Calculated properties

formula, space group, case, theory, remark, result, lab value
ScAuGe, "F-43m, #216", under uniaxial strain of +1.6% in the [111] direction, r²SCANh, -, calculated band gap 0.63 eV, -
Mg2AgAlSe4, "I-42m, #121", -, PET-OMAD-S (machine-learned potential), -, lowest optical phonon at the zone centre (negative if imaginary) 45.42 cm⁻¹, -
Si3CO8, "C2, #5", -, TM, -, formation energy -2.32 eV/atom, -
Hg5SSe4, "I-4, #82", -, PET-OMat-S (machine-learned potential), -, formation energy -0.18 eV/atom, -
downeyite (SeO2), -, "[110], [001] shear strain component = +1.5%", GW (G0W0 from r²SCAN), -, calculated smallest direct gap 5.827 eV, -
CaSO2, "Aea2, #41", -, r2SCAN, -, density 3.043 g/cm³; mean distance to the nearest neighbour 1.817 Å; lattice constant a 5.720 Å; lattice constant b 6.430 Å; lattice constant c 6.179 Å; mean distance from O to its nearest neighbour 1.603 Å, -
CsK4CuO2S, "P4/mmm, #123", -, evGW0@r²SCAN, -, calculated band gap 2.89 eV, -
zinc-blende CdSe, F-43m, -1% uniaxial strain along [110], PBEsol, -, calculated smallest direct gap 0.413 eV, "unstrained CdSe (zincblende, F-43m): band gap 1.7 eV (300 K)"
SrSnWO6, "P312, #149", -, LDA, -, volume 14.1 Å³/atom, -
SrRhGa, "P4/nmm, #129", -, LDA, without LO-TO splitting, highest zone-center phonon frequency 239 cm-1, -
HfAs2, P4/nmm, -, OFR2, -, formation energy -0.81 eV/atom, -
Cu2ZnSnS4, "I-42m, #121", under uniaxial strain of -1.5% in the [100] direction, PET-OMat-S (machine-learned potential), -, "energy relative to the unstrained cell 0.653 meV/atom; uniaxial stress, positive in tension -0.679 GPa", -